Calculated properties

DFT (r2SCAN) run on cubic copper (Fm3̄m, #225), Ni-F complex formed by replacing two Cu atoms with one Ni and one F, 108-site supercell, 3.00 Å apart, on lattice sites 2.53 Å apart, sharing no host neighbours finished: local magnetic moment on Ni = 0.00 μB, local magnetic moment on F = 0.00 μB